Simulation summary

TiVGeSi3 (C2), -0.8% uniaxial strain along [001] by PBE → first-shell Ti bond distance (max.) 2.822 Å, average transverse strain 0.174 %
6H-silicon carbide (P6_3mc, #186) by PET-OMAD-S (machine-learned potential) → ΔE (vs. R3m phase) -0.33 meV per atom